{"compound": "NaH₂SeI", "space_group": "Pmma", "method": "r²SCAN+rVV10", "formation energy per atom [eV per atom]": -0.56}
{"compound": "FePt₂Cu", "space_group": "I4/mmm", "method": "DFT-r2SCAN", "formation energy per atom [eV per atom]": -0.33}
{"compound": "Ca₂CuSi₂", "space_group": "C2/m", "method": "DFT-r2SCAN", "formation energy per atom [eV per atom]": -0.50}
{"compound": "ErLu₂N₃", "space_group": "P3̄m1", "method": "DFT-r2SCAN", "formation energy per atom [eV per atom]": -2.07}
{"compound": "C₁₀H₁₃NO₃", "space_group": "P1̄", "method": "r²SCAN+rVV10", "formation energy per atom [eV per atom]": -0.30}
{"compound": "CrCoNiRh", "space_group": "Pmmm", "method": "DFT-r2SCAN", "formation energy per atom [eV per atom]": -0.02}
{"compound": "Y₂ScAu₂", "space_group": "P4/mbm", "method": "DFT-r2SCAN", "formation energy per atom [eV per atom]": -0.74}
{"compound": "CaSiP₂", "space_group": "I4̄2d", "method": "DFT-r2SCAN", "formation energy per atom [eV per atom]": -0.80}
{"compound": "C₂₀H₁₆Cu₂N₄O₂₁V₈", "space_group": "P1̄", "method": "r²SCAN+rVV10", "formation energy per atom [eV per atom]": -1.02}
{"compound": "ScTiSb", "space_group": "P4/nmm", "method": "DFT-r2SCAN", "formation energy per atom [eV per atom]": -0.81}
{"compound": "LiAmVF₆", "space_group": "P3̄1c", "method": "r²SCAN+U", "formation energy per atom [eV per atom]": -3.46}
{"compound": "LaCuF₅", "space_group": "C2/c", "method": "DFT-r2SCAN", "formation energy per atom [eV per atom]": -3.26}
{"compound": "Pm₆US₁₂", "space_group": "R3̄", "method": "r²SCAN+rVV10", "formation energy per atom [eV per atom]": -2.15}
{"compound": "Sc₆MgAl₂", "space_group": "P4₂/mnm", "method": "DFT-r2SCAN", "formation energy per atom [eV per atom]": -0.18}
{"compound": "Sr2Se3", "space_group": "C2/c", "method": "r²SCAN+rVV10", "formation energy per atom [eV per atom]": -1.83}
{"compound": "Ba₇Ga₄As₉", "space_group": "Pmmn", "method": "r²SCAN+rVV10", "formation energy per atom [eV per atom]": -1.12}
{"compound": "La₃UO₇", "space_group": "Cmcm", "method": "r²SCAN+U", "formation energy per atom [eV per atom]": -3.82}
{"compound": "CsCrGe₂Cl₈", "space_group": "P3̄", "method": "r²SCAN+U+rVV10", "formation energy per atom [eV per atom]": -1.30}
{"compound": "Mn₃Sb(PO₄)₄", "space_group": "Cm", "method": "r²SCAN+U", "formation energy per atom [eV per atom]": -2.24}
{"compound": "ZrTi₄N", "space_group": "C2/c", "method": "DFT-r2SCAN", "formation energy per atom [eV per atom]": -0.68}
{"compound": "Cs4Pu3Si4O17", "space_group": "C2/m", "method": "DFT-r2SCAN", "formation energy per atom [eV per atom]": -2.93}
{"compound": "CrTa₃S₆", "space_group": "P6₃22", "method": "DFT-r2SCAN", "formation energy per atom [eV per atom]": -1.26}
{"compound": "La₅Sn₂Ge", "space_group": "Pbam", "method": "DFT-r2SCAN", "formation energy per atom [eV per atom]": -0.84}
{"compound": "La₅AgIn₄", "space_group": "P4/mmm", "method": "DFT-r2SCAN", "formation energy per atom [eV per atom]": -0.56}
{"compound": "Cs2RbPaO4", "space_group": "P2/m", "method": "DFT-r2SCAN", "formation energy per atom [eV per atom]": -2.57}
{"compound": "CaPtGa", "space_group": "Pnma", "method": "DFT-r2SCAN", "formation energy per atom [eV per atom]": -0.99}
{"compound": "LaY₂Sc₂", "space_group": "P4/mbm", "method": "DFT-r2SCAN", "formation energy per atom [eV per atom]": 0.11}
{"compound": "Ba₂Zn₃Ga₅", "space_group": "P4̄m2", "method": "DFT-r2SCAN", "formation energy per atom [eV per atom]": -0.40}
{"compound": "CsK3Br4", "space_group": "Cmmm", "method": "r²SCAN+rVV10", "formation energy per atom [eV per atom]": -1.97}
{"compound": "La₄Zn₃Ga", "space_group": "R3̄m", "method": "DFT-r2SCAN", "formation energy per atom [eV per atom]": -0.41}
{"compound": "NiPd2", "space_group": "C2/m", "method": "DFT-r2SCAN", "formation energy per atom [eV per atom]": 0.01}
{"compound": "HoPdIn", "space_group": "P-62m", "method": "DFT-r2SCAN", "formation energy per atom [eV per atom]": -0.92}